Computed values

amorphous-phase CaMgSi2O6, one Ar atom, at one cell's bottleneck, in a ring of 1 Ca, 2 Mg, 3 Si and 6 O atoms, centred 1.53 Å from the nearest atom of the undisturbed glass, closest contact Ar to O 2.50 Å by r²SCAN+rVV10 (remark: a learned potential made the glass; bonds of the glass change) => jump distance 4.6 angstrom, max. net displacement of a matrix atom in the diffusion jump 0.8 angstrom, activation energy for that single hop out of the shallower well (coarser computational settings) 0.89 eV, E_TS − E(deeper site) for that single hop at coarser settings 2.18 eV
amorphous InGaZnO4, one N2 molecule, at one cell's bottleneck, in a ring of 4 Ga, 1 In, 1 Zn and 6 O atoms, centred 1.24 Å from the nearest atom of the undisturbed glass, closest contact N to O 2.04 Å by r²SCAN+rVV10 (remark: a learned potential made the glass; bonds of the glass change; a lower path may be missing) => jump distance 1.9 angstrom, max. net displacement of a matrix atom in the diffusion jump 1.8 angstrom, activation energy for that single hop out of the shallower well (coarser computational settings) 1.16 eV, E_TS − E(deeper site) for that single hop at coarser settings 1.49 eV